Computed values

Within r2SCAN, tetragonal Ba1 Li1 Mn1 Sb2 (I-4m2) is found to have a theoretical density of 5.38 g/cc, a formation energy with respect to competing phases of 38 meV per atom, a cohesive energy of the solid of 3.20 eV/atom and an electronic DOS g(E_F) of 0.20 per eV per atom. trigonal C2 K1 Pt1 Rb1 (P-3m1) was studied in r2SCAN, where its theoretical density equals 4.55 g/cc, its formation energy with respect to competing phases equals 6 meV per atom and its cohesive energy of the solid equals 4.67 eV/atom. Within r2SCAN, hexagonal Co4 Mn1 Sc1 (P6_3mc) is found to have a theoretical density of 7.17 g/cc, a cohesive energy of the solid of 4.60 eV/atom and an electronic DOS g(E_F) of 0.76 per eV per atom. Within r2SCAN+rVV10, rhombohedral F1 O2 Pa1 (R-3m) is found to have a theoretical density of 9.16 g/cc, a formation energy with respect to competing phases of 47 meV per atom and a cohesive energy of the solid of 7.29 eV/atom. Cs2TiI6 (Fm-3m) was studied in r2SCAN+rVV10, where its theoretical density equals 4.78 g/cc, its formation energy with respect to competing phases equals -60 meV per atom and its cohesive energy of the solid equals 3.00 eV/atom. Measurements on K2LiAlF6 (high-temperature form, P3m1) find a density of 2.998 g/cm³ (single crystal, X-ray density, X-ray diffraction). cubic K2LiAlF6 was studied in r2SCAN, where its theoretical density equals 3.15 g/cc, its formation energy with respect to competing phases equals -34 meV per atom and its cohesive energy of the solid equals 4.71 eV/atom. Within r2SCAN, tetragonal Rh2 Sn1 Ti1 (I4/mmm) is found to have a theoretical density of 9.96 g/cc, a cohesive energy of the solid of 5.49 eV/atom and an electronic DOS g(E_F) of 0.382 per eV per atom. tetragonal Ag1 Fe1 K1 Se2 (I-4m2) was studied in r2SCAN, where its theoretical density equals 4.86 g/cc, its formation energy with respect to competing phases equals 143 meV per atom and its cohesive energy of the solid equals 3.29 eV/atom. Within r2SCAN+U, monoclinic Cr2 Na2 O6 Tc1 (Cm) is found to have a theoretical density of 4.51 g/cc and a formation energy with respect to competing phases of 16 meV per atom. Na3LaO3 (Pm-3m) was studied in r2SCAN, where its theoretical density equals 3.69 g/cc, its formation energy with respect to competing phases equals 25 meV per atom and its cohesive energy of the solid equals 4.45 eV/atom. In the lab, Co1 F6 K3 (cubic, Fm-3m) shows a density of 3.11 g/cm³. monoclinic Co1 F6 K3 (P2_1/c) was studied in r2SCAN+U, where its theoretical density equals 2.97 g/cc and its formation energy with respect to competing phases equals -10 meV per atom. Within r2SCAN, tetragonal Ce1 O4 Th1 (P4/mmm) is found to have a theoretical density of 8.60 g/cc, a formation energy with respect to competing phases of 9 meV per atom and a cohesive energy of the solid of 7.49 eV/atom.